[derived from the filling of voids (a learned potential's choice of filling)] tetragonal ScV6O8 (I-42m), element: Li: Li insertion capacity = 55 mAh/g
[r2SCAN+DMFT at 600 K with a fixed double counting] tetragonal YTh2MnC3 (P4/mmm), double counting: fixed, bands: r2scan, kelvin: 600: smaller of the magnetic-ion shares of the valence and conduction band edge states in DMFT, taken as 0 when no gap exists or a wide band sets it = 0.00 %
[HSE06 hybrid DFT] orthorhombic Ra2ThO4 (Pbam): net magnetic moment μ = 0.00 Bohr magnetons per atom
[r2SCAN+U] NiGe2O5 (P1): net magnetic moment μ = 0.00 Bohr magnetons per atom
[r2SCAN+U] tetragonal Ba2BiCoO5 (I4/mmm): net magnetic moment μ = 0.00 Bohr magnetons per atom
[r2SCAN+rVV10] SbSe3 (P21): formation energy from the elements = -0.12 eV per atom
[r2SCAN+rVV10] orthorhombic Sr4BiSbTe (I212121): net magnetic moment μ = 0.00 Bohr magnetons per atom
[r2SCAN meta-GGA] MgFeGa (Pbcm): net magnetic moment μ = 0.00 Bohr magnetons per atom
[r2SCAN meta-GGA] NaLiSn2 (R-3m), (01-15) surface (remark: perhaps lowered by a distortion): γ_surf = 0.33 J/m2
[r2SCAN meta-GGA] Cu3TeS (Im-3) (remark: the magnetic order is undecided): maximum on-site magnetic moment = 0.06 μB, saturation magnetization = 0.02 T, absolute spin polarisation at the Fermi level = 1 %
[r2SCAN meta-GGA] triclinic Sr2YF7 (P1): net magnetic moment μ = 0.00 Bohr magnetons per atom
[r2SCAN meta-GGA] trigonal MgNb2O6 (magnesium metaniobate) (P3), (10-11) facet: γ_surf = 1.01 J/m2
[PBEsol+DMFT at 300 K with a fixed double counting] VAs (Cmcm), double counting: fixed, kelvin: 300: smaller of the magnetic-ion shares of the valence and conduction band edge states in DMFT, taken as 0 when no gap exists or a wide band sets it = 0.00 %
[r2SCAN meta-GGA] orthorhombic Ga2Te3 (digallium tritelluride) (Imm2): formation energy from the elements = -0.39 eV per atom [experiment: Ga2Te3 (α, F-43m): formation enthalpy = -239 kJ/mol]
[r2SCAN meta-GGA] millerite (nickel monosulfide): maximum on-site magnetic moment = 0.57 μB, saturation magnetization = 0.00 T, absolute spin polarisation at the Fermi level = 0.00 %, FM stabilisation energy against the most favourable competing order = -5 meV per magnetic atom [experiment: NiS (NiAs type, P63/mmc): ordered moment = 1.7 μB (for Ni, low-temperature phase, approximate)]
[r2SCAN meta-GGA] tetragonal Nb2Mn (I4/mmm): ρ_calc = 8.55 g/cc, E_hull (compound itself excluded from the hull) = 82 meV atom⁻¹, E_coh = 5.30 eV per atom, Fermi-level density of states = 0.47 per eV per atom
[r2SCAN meta-GGA] rhombohedral Ti4Mo2Fe7 (R-3m), (01-12) facet: electron work function = 4.19 eV
[r2SCAN meta-GGA] Y2Fe3Ru (R-3m), (10-11) surface: electron work function = 2.87 eV
[r2SCAN+rVV10] orthorhombic NbMoMn3P5 (Pmn21) (remark: the magnetic order is undecided): maximum on-site magnetic moment = 2.85 μB, saturation magnetization = 0.00 T, absolute spin polarisation at the Fermi level = 0.00 %, FM stabilisation energy against the most favourable competing order = -54 meV per magnetic atom
[r2SCAN+rVV10] orthorhombic MgMoF8 (P21212): net magnetic moment μ = 0.00 Bohr magnetons per atom
[r2SCAN+U] KCoO2 (I-42d): maximum on-site magnetic moment = 2.74 μB, saturation magnetization = 0.00 T, FM stabilisation energy against the most favourable competing order = -275 meV per magnetic atom
[r2SCAN meta-GGA] monoclinic Gd4O5 (P2): formation energy from the elements = -3.39 eV per atom
[r2SCAN meta-GGA] cubic K3CoH6 (Fm-3m): volume = 13.5 Å³/atom
[PBEsol+DMFT at 600 K with U = 6 eV and a fixed double counting, paramagnetic] BaTi2Bi2 (I4/mmm), u: 6.0, double counting: fixed, bands: pbesol, kelvin: 600: DMFT spectral gap in the paramagnetic state = 0.0 eV, DMFT quasiparticle mass enhancement m*/mb = 2.04, DMFT electronic specific heat coefficient per formula unit = 36.8 mJ/(mol K²), DMFT long-time local moment along one axis in the paramagnetic state, maximum over sites = 0.89 μB, maximum root-mean-square z component of the instantaneous local moment in DMFT = 1.87 μB